DFT results

| Formula | Symmetry | Functional | Result |
|---|---|---|---|
| MgZn2Se3 | P3m1 | PET-OMAD-S (machine-learned potential) | single-crystal elastic constant C44 17.65 GPa; isotropic Poisson ratio (VRH) 0.328; aggregate compressional wave velocity VP 4.288 km/s; transverse elastic wave velocity in the polycrystal 2.171 km/s; Debye characteristic temperature from elastic data 252.6 K |
| Zn3GaAl | P63mc | PET-OMat-S (machine-learned potential) | single-crystal elastic constant C44 10.13 GPa; isotropic Poisson ratio (VRH) 0.425; aggregate compressional wave velocity VP 3.542 km/s; transverse elastic wave velocity in the polycrystal 1.276 km/s; Debye characteristic temperature from elastic data 170.7 K |
| trigonal ZnVBaF₆ | P312 | PBEsol | single-crystal elastic constant C44 28.15 GPa; maximum spin magnetic moment on a single atom 2.350 μ_B; isotropic Poisson ratio (VRH) 0.377; aggregate compressional wave velocity VP 4.524 km/s; transverse elastic wave velocity in the polycrystal 2.010 km/s; Debye characteristic temperature from elastic data 270.1 K |
| Ti2Nb2C3 | I4/mmm | PET-OMat-S (machine-learned potential) | single-crystal elastic constant C44 112.5 GPa; isotropic Poisson ratio (VRH) 0.248; aggregate compressional wave velocity VP 7.940 km/s; transverse elastic wave velocity in the polycrystal 4.595 km/s; Debye characteristic temperature from elastic data 656.3 K |
| cubic Pt₄RuTa | F4̄3m | r2SCAN | single-crystal elastic constant C44 132.8 GPa; maximum spin magnetic moment on a single atom 1.752 μ_B; isotropic Poisson ratio (VRH) 0.303; aggregate compressional wave velocity VP 4.740 km/s; transverse elastic wave velocity in the polycrystal 2.518 km/s; Debye characteristic temperature from elastic data 331.6 K |
| cubic W₂VHf | F4̄3m | PBEsol | single-crystal elastic constant C44 66.15 GPa; ħω_p (directional average) 7.491 eV; direction-averaged ρλ 5.042 10⁻¹⁶ Ω m²; isotropic Poisson ratio (VRH) 0.351; aggregate compressional wave velocity VP 4.548 km/s; transverse elastic wave velocity in the polycrystal 2.181 km/s |
| cubic Pd₂P | Fm3̄m | PBEsol | single-crystal elastic constant C44 47.57 GPa; isotropic Poisson ratio (VRH) 0.396; aggregate compressional wave velocity VP 5.141 km/s; transverse elastic wave velocity in the polycrystal 2.133 km/s; Debye characteristic temperature from elastic data 291.2 K |
| tetragonal ZnPd₂Au | I4/mmm | PET-OMAD-S (machine-learned potential) | single-crystal elastic constant C44 77.46 GPa; isotropic Poisson ratio (VRH) 0.382; aggregate compressional wave velocity VP 4.119 km/s; transverse elastic wave velocity in the polycrystal 1.802 km/s; Debye characteristic temperature from elastic data 246.5 K |
| trigonal Zn₅HgSe₂Te₄ | P3m1 | Stillinger-Weber (force field) | single-crystal elastic constant C44 22.20 GPa; isotropic Poisson ratio (VRH) 0.325; aggregate compressional wave velocity VP 3.863 km/s; transverse elastic wave velocity in the polycrystal 1.967 km/s; Debye characteristic temperature from elastic data 217.9 K |
| tetragonal Ga₃InBa | I4̄m2 | PET-MAD-S 1.6 (machine-learned potential) | single-crystal elastic constant C44 36.14 GPa; isotropic Poisson ratio (VRH) 0.244; aggregate compressional wave velocity VP 3.653 km/s; transverse elastic wave velocity in the polycrystal 2.124 km/s; Debye characteristic temperature from elastic data 242.7 K |
| tetragonal Cu₆ZrSc | P4/mmm | PET-OMat-S (machine-learned potential) | single-crystal elastic constant C44 56.74 GPa; isotropic Poisson ratio (VRH) 0.379; aggregate compressional wave velocity VP 5.052 km/s; transverse elastic wave velocity in the polycrystal 2.230 km/s; Debye characteristic temperature from elastic data 304.2 K |
| trigonal Ga₄B₂PSb₅ | P3m1 | PBEsol | single-crystal elastic constant C44 36.72 GPa; isotropic Poisson ratio (VRH) 0.240; Vickers hardness HV from an empirical formula 6.376 GPa; aggregate compressional wave velocity VP 4.708 km/s; transverse elastic wave velocity in the polycrystal 2.752 km/s; Debye characteristic temperature from elastic data 318.0 K |
| tetragonal ordered InAs₀.₈Sb₀.₂ | I4̄m2 | PET-OMat-S (machine-learned potential) | single-crystal elastic constant C44 31.10 GPa; isotropic Poisson ratio (VRH) 0.283; Vickers hardness HV from an empirical formula 3.484 GPa; aggregate compressional wave velocity VP 3.780 km/s; transverse elastic wave velocity in the polycrystal 2.080 km/s; Debye characteristic temperature from elastic data 219.7 K |
| ScW2B6 | P6/mmm | PET-OMat-S (machine-learned potential) | single-crystal elastic constant C44 192.2 GPa; isotropic Poisson ratio (VRH) 0.239; aggregate compressional wave velocity VP 7.034 km/s; transverse elastic wave velocity in the polycrystal 4.122 km/s; Debye characteristic temperature from elastic data 652.7 K |
| rhombohedral ordered MgS₀.₅Se₀.₅ | R3̄m | PET-OMAD-S (machine-learned potential) | single-crystal elastic constant C44 48.23 GPa; isotropic Poisson ratio (VRH) 0.233; aggregate compressional wave velocity VP 6.162 km/s; transverse elastic wave velocity in the polycrystal 3.638 km/s; Debye characteristic temperature from elastic data 451.6 K |
| hexagonal Zn₃LaAl₂ | P6/mmm | PET-OMat-S (machine-learned potential) | single-crystal elastic constant C44 41.12 GPa; isotropic Poisson ratio (VRH) 0.293; aggregate compressional wave velocity VP 4.490 km/s; transverse elastic wave velocity in the polycrystal 2.429 km/s; Debye characteristic temperature from elastic data 301.9 K |
| rhombohedral ZnB₂GeO₆ | R3̄ | SevenNet-0 (machine-learned potential) | single-crystal elastic constant C44 38.97 GPa; isotropic Poisson ratio (VRH) 0.304; aggregate compressional wave velocity VP 7.209 km/s; transverse elastic wave velocity in the polycrystal 3.825 km/s; Debye characteristic temperature from elastic data 608.9 K |
| tetragonal ZrHf₃CN₃ | I4mm | PET-OMat-S (machine-learned potential) | single-crystal elastic constant C44 129.3 GPa; isotropic Poisson ratio (VRH) 0.240; aggregate compressional wave velocity VP 6.188 km/s; transverse elastic wave velocity in the polycrystal 3.618 km/s; Debye characteristic temperature from elastic data 521.5 K |
| tetragonal Al₄CuIr₂Ru | P4mm | PET-OMat-S (machine-learned potential) | single-crystal elastic constant C44 112.7 GPa; isotropic Poisson ratio (VRH) 0.286; aggregate compressional wave velocity VP 5.562 km/s; transverse elastic wave velocity in the polycrystal 3.047 km/s; Debye characteristic temperature from elastic data 424.4 K |
| tetragonal Lu₂N | I4₁/amd | PET-OMat-S (machine-learned potential) | single-crystal elastic constant C44 52.87 GPa; isotropic Poisson ratio (VRH) 0.249; aggregate compressional wave velocity VP 3.913 km/s; transverse elastic wave velocity in the polycrystal 2.263 km/s; Debye characteristic temperature from elastic data 280.1 K |
| rhombohedral Zn₆CdS₇ | R3m | Stillinger-Weber (force field) | single-crystal elastic constant C44 23.74 GPa; isotropic Poisson ratio (VRH) 0.346; aggregate compressional wave velocity VP 5.160 km/s; transverse elastic wave velocity in the polycrystal 2.503 km/s; Debye characteristic temperature from elastic data 306.2 K |
| rhombohedral Cd₂Sc₂C | R3̄m | PET-OMat-S (machine-learned potential) | single-crystal elastic constant C44 12.57 GPa; isotropic Poisson ratio (VRH) 0.324; aggregate compressional wave velocity VP 4.059 km/s; transverse elastic wave velocity in the polycrystal 2.069 km/s; Debye characteristic temperature from elastic data 256.3 K |
| TiTa2Si2 | P4/mbm | PET-MAD-S 1.6 (machine-learned potential) | single-crystal elastic constant C44 127.8 GPa; isotropic Poisson ratio (VRH) 0.199; aggregate compressional wave velocity VP 5.791 km/s; transverse elastic wave velocity in the polycrystal 3.550 km/s; Debye characteristic temperature from elastic data 470.1 K |
| tetragonal Ga₄PAs₂Sb | P4̄2m | PBEsol | single-crystal elastic constant C44 51.33 GPa; isotropic Poisson ratio (VRH) 0.249; Vickers hardness HV from an empirical formula 6.145 GPa; aggregate compressional wave velocity VP 4.854 km/s; transverse elastic wave velocity in the polycrystal 2.807 km/s; Debye characteristic temperature from elastic data 324.5 K |
| tetragonal Pd₂HfSr | P4/mmm | MACE-MPA-0 (machine-learned potential) | single-crystal elastic constant C44 25.40 GPa; isotropic Poisson ratio (VRH) 0.288; aggregate compressional wave velocity VP 3.489 km/s; transverse elastic wave velocity in the polycrystal 1.904 km/s; Debye characteristic temperature from elastic data 225.5 K |
| tetragonal InZn₂Ti₃ | P4/mmm | SevenNet-0 (machine-learned potential) | single-crystal elastic constant C44 34.55 GPa; isotropic Poisson ratio (VRH) 0.387; aggregate compressional wave velocity VP 4.704 km/s; transverse elastic wave velocity in the polycrystal 2.022 km/s; Debye characteristic temperature from elastic data 265.2 K |
| tetragonal Au₃W₂Nb | P4/mmm | PET-OMat-S (machine-learned potential) | single-crystal elastic constant C44 113.9 GPa; isotropic Poisson ratio (VRH) 0.362; aggregate compressional wave velocity VP 4.103 km/s; transverse elastic wave velocity in the polycrystal 1.910 km/s; Debye characteristic temperature from elastic data 249.1 K |
| tetragonal CuNiMg₂ | P4/mmm | PET-OMat-S (machine-learned potential) | single-crystal elastic constant C44 63.26 GPa; isotropic Poisson ratio (VRH) 0.322 |
| trigonal ordered Ca₀.₅Sr₂.₅As₂ | P3̄m1 | PET-MAD-S 1.6 (machine-learned potential) | single-crystal elastic constant C44 30.64 GPa; isotropic Poisson ratio (VRH) 0.296; aggregate compressional wave velocity VP 3.676 km/s; transverse elastic wave velocity in the polycrystal 1.980 km/s; Debye characteristic temperature from elastic data 206.3 K |
| V2Ir3Ga | P4/mmm | MACE-MPA-0 (machine-learned potential) | single-crystal elastic constant C44 88.72 GPa; isotropic Poisson ratio (VRH) 0.328; aggregate compressional wave velocity VP 5.057 km/s; transverse elastic wave velocity in the polycrystal 2.556 km/s; Debye characteristic temperature from elastic data 353.8 K |
| hexagonal Cu₃Zr₃SiGe₂ | P6̄2m | PET-OMat-S (machine-learned potential) | single-crystal elastic constant C44 101.9 GPa; isotropic Poisson ratio (VRH) 0.301; aggregate compressional wave velocity VP 5.319 km/s; transverse elastic wave velocity in the polycrystal 2.838 km/s; Debye characteristic temperature from elastic data 373.0 K |
| rhombohedral BiPb₂I | R3̄m | PET-OMAD-S (machine-learned potential) | single-crystal elastic constant C44 21.95 GPa; isotropic Poisson ratio (VRH) 0.330; aggregate compressional wave velocity VP 2.281 km/s; transverse elastic wave velocity in the polycrystal 1.148 km/s; Debye characteristic temperature from elastic data 116.4 K |